[r2SCAN+rVV10] HfO2:Sr (Pca2₁, 3.12% cation-site substitution, 1.56% of O sites vacant for charge balance), (111) film at +2% biaxial strain, one quasi-random Hf31SrO63 cell: mean Bader charge on Sr atoms = 1.59 e, mean Bader charge on Hf atoms = 2.73 e, mean Bader charge on O atoms = -1.37 e
[r2SCAN+rVV10] antipolar orthorhombic (Pbca) ZrO2 with Sr on 3.12% of the cation sites and compensating vacancies on 1.56% of the O sites, clamped to the polar phase's (111) plane at +1% biaxial strain, in its own lowest orientation, one quasi-random Zr31SrO63 cell: mean Bader charge on Sr atoms = 1.60 e, mean Bader charge on Zr atoms = 2.69 e, mean Bader charge on O atoms = -1.35 e
[r2SCAN+rVV10] Hf0.5Zr0.5O2:Sr (Pca2₁, 3.12% cation-site substitution, 1.56% of O sites vacant for charge balance), (001) film at -1% biaxial strain, one quasi-random Zr16Hf15SrO63 cell: mean Bader charge on Sr atoms = 1.59 e, mean Bader charge on Hf atoms = 2.72 e, mean Bader charge on Zr atoms = 2.68 e, mean Bader charge on O atoms = -1.36 e